Simulation summary

When HfZr5Ga3N3 (Cm) is calculated with r²SCAN, the lowest optical phonon frequency at Γ (imaginary shown as negative) is 70.94 cm-1.